Calculated properties

formula	symmetry	case	theory	V/N [Å³ per atom]
β-Ge₃N₄	-	-	PET-OMAD-S (machine-learned potential)	12.4
cubic Ga₃Te₄	Fd-3m	-	PBEsol	28.1
NaBiS2	P4/mmm	-	PBE+D3(BJ)	22.8
ScZnGaC2	P-4m2	-	MACE-MPA-0 (machine-learned potential)	14.0
cubic AlB₃P₄	P-43m	+3% [111] uniaxial strain	LDA	13.7
AuPdSn2	P-3m1	-	PET-OMat-S (machine-learned potential)	22.2
cubic TiScO₃	Pm-3m	4 GPa	MACE-MPA-0 (machine-learned potential)	11.2
MgSnZn2O4	C2/m	at 12 GPa	r²SCAN	10.7